{"compound": "aqueous cleavage of the Si-N bond of Si(NH2)-NH at a corner of the cage Si4(NH)6, whose other corners bear H (a cluster model of silicon nitride) by acid hydrolysis with H3O⁺", "system": "3 further explicit waters, etchant at 1 mol/L, associative path", "method": "ωB97M-V/SMD//B3LYP-D4", "remark": "this method missed its lab check", "Gibbs free energy of the reactant complex relative to the separated reactants at 25 °C [kJ mol⁻¹]": -17.0, "Gibbs free energy change at 25 °C from the separated reactants to transition state 1 (Si-O bond-forming step) [kJ mol⁻¹]": -4.7, "Gibbs free energy of the intermediate (adduct) relative to the separated reactants at 25 °C [kJ mol⁻¹]": -16.9, "ΔG of TS2 vs. separated reactants (Si–N cleavage, 25 °C) [kJ mol⁻¹]": -10.7, "free energy of the product complex with respect to the isolated reactants at 25 °C [kJ mol⁻¹]": -146.2}
{"compound": "atomic Ru adsorbed on Ru(0001)", "method": "rev-vdW-DF2", "shortest adsorbate-surface Ru-Ru bond length [Å]": 2.38}
{"compound": "amorphous In-Ga-Zn oxide (In:Ga:Zn = 3:1:2)", "system": "O atom (bonded to 1 In and 3 Zn; 3.01 Å from the defect) at an O vacancy holding one H (charge +1; as H on metal; the missing O was bonded to 3 In; nearest metals In at 2.0 Å, In at 2.3 Å, In at 2.5 Å, Zn at 3.6 Å and In at 3.7 Å)", "method": "HSE06 on r2SCAN geometries", "remark": "such values missed their lab check; a learned potential made the glass; the sign means little, as η is near 1", "¹⁷O NMR quadrupolar coupling parameter C_Q [MHz]": -1.83}
{"compound": "Ir", "space_group": "Fm-3m", "system": "Hf on Ir's site at the 1/2⟨110⟩ edge dislocation, Burgers vector 1/2⟨110⟩, line along ⟨112⟩, glide plane (111), one defect per 9.4 Å of line", "method": "PBEsol", "remark": "the same calculation in r2SCAN missed its lab check in other metals", "defect–dislocation interaction energy, with attraction counted as positive [eV]": 1.02}
{"compound": "low-density a-InGaZnO4 model with ρ = 5.24 g·cm⁻³", "system": "O atom (of a hydroxyl; neighbours Zn at 1.98 Å (which has 4 O), In at 2.15 Å (5 O), In at 2.31 Å (4 O); H at 0.967 Å; 0.97 Å from the defect) at interstitial H (charge -1; as a hydroxyl; nearest metals Zn at 2.5 Å, In at 2.7 Å, In at 2.7 Å, Zn at 3.1 Å and In at 3.3 Å)", "method": "LAK ΔSCF on r2SCAN geometries", "remark": "a learned potential made the glass; it may ionize in a larger cell; metals trap two of the electrons, and in HSE06 such forms are almost never as stable as charge +1; includes a lasting rearrangement of the glass; without the cell's charged background, about 0.2 eV higher per unit of positive charge", "O 1s core-level shift (CLS) from the mean O binding energy in the pristine film [eV]": 1.19}
{"compound": "bond cleavage in gaseous SiCl3(NH2)⁻ yielding SiCl2(NH2)⁻ and a neutral Cl atom", "method": "ωB97M-V//ωB97X-D3(BJ)", "remark": "not checked against measurements", "ΔE_diss(0 K) [eV]": 2.79}
{"compound": "one adsorbed F atom on an Ag(111) substrate", "method": "r2SCAN+rVV10", "nearest-neighbour distance to Ag at the preferred adsorption site [Å]": 2.30, "height above the topmost atom of the clean surface at the most stable adsorption site [Å]": 1.50, "net Bader charge at the lowest-energy adsorption site [e]": -0.72, "absolute Hirshfeld spin moment of the adatom at its most stable site [μB]": 0.00, "E_hcp − E_fcc [eV]": 0.028}
{"compound": "amorphous HfF4", "system": "reaction Hf* + 4 F* + HCl(g) → Hf vacancy + HfF3Cl(g) + HF(g) at a top Hf atom (originally bonded to 6 F), 1.39 nm² cell", "method": "HSE06-D3(BJ)//r2SCAN+rVV10", "remark": "r2SCAN+rVV10 missed its lab check on which materials etch; one site of one small amorphous model", "overall reaction energy, normalised to the number of atoms removed [eV]": 2.85}
{"compound": "the gas-phase dissociative electron attachment e⁻ + MeN=CH2 → CH3NCH⁻ + H", "system": "parent molecule: N-methylmethanimine", "method": "CCSD(T)//ωB97X-D3(BJ)", "remark": "not checked against measurements", "reaction threshold energy from thermochemistry at 0 K [eV]": 3.54}
{"compound": "SiH2I2(ads) → SiH2I(ads) + I(ads) on Si-terminated C54-phase TiSi2(111)", "method": "rev-vdW-DF2", "remark": "it probably has a faster way to split", "Si-I separation at the saddle point for the dissociating bond [Å]": 2.80, "magnitude of the imaginary vibrational wavenumber at the saddle point, slab kept rigid [cm⁻¹]": 86, "net Bader charge of the adsorbate at the transition state [e]": -0.21, "ΔE_ZPE‡ for the forward reaction [eV]": -0.03}
{"compound": "hydroxylated α-cristobalite SiO2(101) (single silanols, 4.9 OH/nm²)", "system": "band of the O-C stretch of CH3 bonded to O (mixed with the skeletal bend at Si bonded to C and three O; 2 modes per cell) at the reacting site after the step O-H* + Si(nPr)(OMe)3 → O-Si(nPr)(OMe)2* + MeOH, 1.6 nm² cell", "method": "PBEsol", "remark": "not checked against measurements; the product may have lower forms", "surface-normal component of the infrared intensity per cell [km/mol]": 180}
{"compound": "gas-phase electron-impact dissociative ionization e + MoHF4 → MoF4⁺ + H + 2e", "method": "CCSD(T)//ωB97X-D3(BJ)", "remark": "not checked against measurements", "reaction threshold energy from thermochemistry at 0 K [eV]": 11.34}